First-principles data

diffusion of the interstitial C along the coincidence interface of NiAl(110) with Ru(0001), matched at 8:15 surface cells, rotated by 30°, Ru strained by -0.2% and -2.2%
functional: DFT-r2SCAN
remark: this method missed its lab check; an idealized interface
segregation energy from the same defect in bulk NiAl (negative if bound): -2.37 eV